DFT results

When the reaction CH3* + H* → CH4(g) (recombinative desorption) at two neighbouring top atoms (In-CH3 and In-H) on otherwise H-covered InN(0001) (H on three top atoms in four, 1.30 nm² cell) is calculated with r2SCAN+rVV10, the Bader charge of the reacting H atom at the transition state is -0.03 e and the Bader charge of the reacting C atom at the transition state is -0.39 e.
When the reaction CH3(g) + H* → CH4(g) (abstraction by a radical) at a surface C atom on diamond(110) covered with H (periodic surface cell, 1.07 nm²) is calculated with r2SCAN+rVV10, the Bader charge of the reacting H atom at the transition state is 0.12 e.